Computed values

[DFT-PBEsol] Ba2SrCaO8 in Immm: average electron effective mass = 0.66 mₑ
[BEEF-vdW] tetragonal Mg₂HgZnTe₄ in P-4m2, no. 115: average electron effective mass = 0.10 mₑ
[PET-OMat-S (machine-learned potential)] La2Pd2ZnHgGa4 in C222: atomic volume = 20.8 Å3/atom
[PET-OMat-S (machine-learned potential)] rhombohedral RbScTe₂ in R-3m, no. 166, +1% [1-100] uniaxial strain: atomic volume = 34.9 Å3/atom
[MACE-MPA-0 (machine-learned potential)] monoclinic Ge₅S₂SeTe₂ in C2/m, no. 12: E_f = -0.14 eV atom⁻¹
[SCAN] cubic Cr₃Al in Pm-3n, no. 223: atomic volume = 11.6 Å3/atom
[PET-MAD-S 1.6 (machine-learned potential)] hexagonal ScPtGa in P-6m2, no. 187: G_Hill = 47.69 GPa, Young's modulus (Voigt–Reuss–Hill average) = 126.1 GPa, stiffness matrix element C11 = 239.1 GPa, stiffness matrix element C12 = 137.5 GPa, stiffness matrix element C13 = 72.09 GPa, stiffness matrix element C33 = 123.3 GPa
[vdW-DF2] Li2ZnSnSeTe3 in Cm (remark: doubtful: the gap is so narrow that the bands may be inverted): average electron effective mass = 0.21 mₑ